{"compound": "tetragonal Fe2AuAl3", "space_group": "No. 123", "method": "r²SCAN", "imaginary part of the interband dielectric function at 3 eV": 14, "imaginary part of the interband dielectric function at 5 eV": 11}
{"compound": "triclinic Bi4V2O11", "space_group": "No. 2", "method": "r²SCAN", "effective mass of holes at 15° to the ab-plane normal [m_e]": 1.2, "hole mass along an axis tilted 17° from [110] [m_e]": 3.3, "hole mass along an axis tilted 22° from [1−10] [m_e]": 9.5}
{"compound": "cubic HfFeRuSn", "space_group": "No. 216", "method": "r²SCAN", "5s-projected electron count per Sn site in the occupied bands": 1.2, "barycentre of the filled part of the Sn 5s band referenced to the valence band edge E_v [eV]": -9.15, "5p-projected electron count per Sn site in the occupied bands": 2.8, "barycentre of the filled part of the Sn 5p band referenced to the valence band edge E_v [eV]": -4.39}
{"compound": "tetragonal LaRh2Bi2", "space_group": "No. 129", "method": "r²SCAN", "formation energy from the elements [eV/atom]": -0.6}
{"compound": "rhombohedral ZnCoFe4O8", "space_group": "No. 160", "method": "r²SCAN+U", "energy above the hull (EAH) [meV atom⁻¹]": 24, "density [g/cm^3]": 5.27}
{"compound": "Sc3Te4", "space_group": "R3m", "method": "r²SCAN+rVV10", "imaginary part of the interband dielectric function at 0.5 eV": 2.4, "imaginary part of the interband dielectric function at 0.75 eV": 9.3, "imaginary part of the interband dielectric function at 1 eV": 8.1, "imaginary part of the interband dielectric function at 1.25 eV": 3.9, "imaginary part of the interband dielectric function at 1.5 eV": 6.2, "imaginary part of the interband dielectric function at 2 eV": 7.2}
{"compound": "tetragonal Rh14ZnAl", "space_group": "No. 123", "method": "r²SCAN", "calculated band gap [eV]": 0.0}
{"compound": "orthorhombic W2Pd3Pt", "space_group": "No. 25", "method": "r²SCAN", "remark": "metallic, and in good metals electrons carry most of the heat", "electronic thermal conductivity at 300 K from the Wiedemann–Franz law (PBEsol) [W/m·K]": 42, "B/G": 2.23, "longitudinal speed of sound [km s⁻¹]": 5.19, "shear sound velocity [km s⁻¹]": 2.75, "mean sound velocity v_m [km s⁻¹]": 3.07, "Debye temperature (Θ_D) [K]": 372, "minimum lattice thermal conductivity [W/m·K]": 0.98}